According to r2SCAN, Co2MnAl (space group Fm-3m) has a magnetic moment enhancement for a volume increase of 1% of 0.68 %.

At the r2SCAN level, D019 Fe3Ga (space group P63/mmc) shows a magnetic moment enhancement for a volume increase of 1% of 0.65 %.

At the r2SCAN level, Co2B (space group No. 140) shows a magnetic moment enhancement for a volume increase of 1% of 0.72 %.

According to r2SCAN, MnRuSn4 (space group I422) has a magnetic moment enhancement for a volume increase of 1% of 1.02 %.